First-principles data

Q: What does HSE06 hybrid DFT give for Cr migration by the interstitial mechanism in monoclinic ZrO2 [P21/c] (path: the lowest for long-range travel along one line, charge +3) (remark: not checked against measurements)?
A: The diffusion barrier is 2.32 eV.

Task: estimate the transition-state theory on r²SCAN+rVV10 result for the reaction RuO4 → RuO3* + O* at a full inhibitor layer of C6H6 (bound by C6H6 → C6H6*; 2.5 per nm²) on bare Ru(0001) (1.57 nm² cell, gas at 10 Pa) (remark: not checked against measurements; an upper limit; includes a rearrangement of the surface; the inhibitors move aside, over an unknown barrier; with estimated vibrations).
Answer: log10 of the net rate per site in s⁻¹ at 150 °C, ignoring competing reactions 4.3, log10 of the net rate per site in s⁻¹ at 250 °C, ignoring competing reactions 4.3 and log10 of the net rate per site in s⁻¹ at 350 °C, ignoring competing reactions 4.2